DFT results

Ag2GaAlO4 (P-3m1)
functional: SevenNet-l3i5 (machine-learned potential)
minimum optical phonon frequency ω$_{min}$ at the Γ point (imaginary modes negative): 41.17 cm^-1

tetragonal GeSi$_3$ (P$\bar{4}$m2), biaxially strained by -1% in the (100) plane
functional: PET-MAD-S 1.6 (machine-learned potential)
minimum optical phonon frequency ω$_{min}$ at the Γ point (imaginary modes negative): 135.7 cm^-1

orthorhombic IrNi (Cmmm)
functional: GGA-PBEsol
minimum optical phonon frequency ω$_{min}$ at the Γ point (imaginary modes negative): -119.8 cm^-1

CaMg2AsBi (P3m1)
functional: PET-OMAD-S (machine-learned potential)
minimum optical phonon frequency ω$_{min}$ at the Γ point (imaginary modes negative): 82.12 cm^-1

LiMgP (Pnma)
functional: GGA-PBEsol
minimum optical phonon frequency ω$_{min}$ at the Γ point (imaginary modes negative): 134.9 cm^-1

trigonal AlMoC (P31m)
functional: PET-MAD-S 1.6 (machine-learned potential)
minimum optical phonon frequency ω$_{min}$ at the Γ point (imaginary modes negative): 192.9 cm^-1

cubic BaCl$_2$ (Fm$\bar{3}$m)
functional: GGA-PBEsol
minimum optical phonon frequency ω$_{min}$ at the Γ point (imaginary modes negative): 130.2 cm^-1
relative permittivity ε$_r$ (electronic contribution, averaged over directions): 3.045
orientationally averaged refractive index in the long-wavelength limit: 1.745
signed birefringence (n$_ε$ − n$_ω$): 0.000
experiment: BaCl2 (α, Pnma): refractive index = 1.736

w-BN (P63mc), -0.75% biaxial strain in the (0001) plane
functional: GGA-PBE
minimum optical phonon frequency ω$_{min}$ at the Γ point (imaginary modes negative): 473.3 cm^-1